First-principles data

formula, symmetry, functional, remark, formation energy referenced to the R3m phases of Hg2SSe and Cd2SSe [meV atom⁻¹]
HgCdSSe, Cm, TM, doubtful: it includes the strain energy of another functional's geometry, 6.343